GaAl$_{4}$P$_{4}$As (I-4), Sb-on-P substitution, site fraction 1/16
functional: B3PW91
calculated width of the largest electronic gap close to E$_{F}$: 2.520 eV
calculated energy gap between occupied and unoccupied states: 2.520 eV